## PdBa2TeO6 (Fm-3m)
HSE06 results
theoretical smallest direct gap: 1.81 eV

## Li2NiMn2TiO8 (C2/m)
r2SCAN+U results
maximum local magnetic moment: 2.64 μB
spontaneous magnetization: 0.00 T
E(lowest non-FM order) − E(FM): -27 meV per magnetic atom

## Ca3Ni6B2 (R-3m)
PBE results
heat of formation: -0.25 eV/atom

## MgMnC2O6 (R-3)
PBEsol+U results
wavenumber of the strongest IR band: 1411 cm⁻¹
IR intensity of the strongest mode: 5597 km/mol per formula unit
total integrated infrared absorption intensity per unit volume: 77.10 km/mol per Å³
ratio of strongest-line to total infrared intensity (I_max/I_tot): 74 %
frequency of the highest optical mode at q = 0 neglecting LO–TO splitting: 1428 cm⁻¹

## Be4MoSc (P-6m2)
rev-vdW-DF2 results
heat of formation: -0.08 eV/atom

## Na3Bi3O8 (Pm)
r2SCAN+D3 results
magnetic moment: 0.00 μB per atom

## CoKO2 (P4/mmm)
r2SCAN+U results
heat of formation: -1.17 eV/atom

## Ti3Na4O8 (F222)
r2SCAN results
heat of formation: -2.73 eV/atom